r²SCAN+rVV10 run on B/P co-doped amorphous silica (3 B and 2 P per 14 Si, Si28B6P4O75 supercell), reaction B-O + HBr → B-Br + H-O of one molecule with one B-O bond, at one 1.35 Å bond picked for a low product, with the attacked B bonded to 3 O, and the leaving O to 1 B and 1 Si at an angle of 134° to the bond, with the molecule beside it, before it reacts (remark: the glass is a bond-switching model) finished: attacked-B Bader charge = 2.44 e, net atomic charge of the leaving O from Bader analysis = -1.62 e, q_Bader(Br of the molecule) = -0.20 e, net Bader charge on the transferring H = 0.22 e
r²SCAN+rVV10 run on amorphous SiBCN with 8% H (modelled as Si28B24N54C8H10), reaction B-C + CH3OH → B-OCH3 + H-C of one molecule with one B-C bond, at one 1.6 Å bond picked as typical, with the attacked B bonded to 2 N and 1 C, and the leaving C to 2 B and 2 Si at angles of 92°, 118° and 121° to the bond, before the molecule comes (remark: the glass is a bond-switching model) finished: attacked-B Bader charge = 2.13 e, net atomic charge of the leaving C from Bader analysis = -2.61 e